compound	symmetry	case	functional	density of states within about 0.4 eV of the Fermi energy [states/eV per atom]
Ti3Co2Au3	P-62m, No. 189	-	DFT-PBEsol	0.735
La5AuSn2	Pbam, No. 55	-	WC	1.046
Ru2B3	P6_3/mmc, No. 194	Ga substitutional on B (6-fold site), on 1 of 24 sublattice sites	DFT-HSE06	0.165
SrIrRh2Ga4	R-3m	Na substituting for Sr, 1 in 4	r2SCAN+SOC	0.348